Simulation summary

SevenNet-0 (machine-learned potential) gives Ho2CN2O2 [P-3m1, no. 164] (at a pressure of 5 GPa) a cell volume per atom of 13.5 A^3/atom.